Calculated properties

According to optB86b-vdW, BaCuGaSn2 [I4mm] (fixed BaPtGaSn2 cell) has an electronic density of states near the Fermi level (within about 0.2 eV) of 0.347 states/eV per atom.